First-principles data

Task: estimate the DFT-PBEsol result for Sn2GeW3O15 (space group Cm) (remark: doubtful: the cell and its end members may not have kept one structure).
Answer: mixing energy relative to SnWO5 and GeWO5 in the Cm structure -6.767 meV/atom

Q: What does DFT-PBE give for SnGe2W3O15 (space group Cm) (remark: doubtful: it includes the strain energy of another functional's geometry)?
A: The mixing energy relative to SnWO5 and GeWO5 in the Cm structure is -0.022 meV/atom.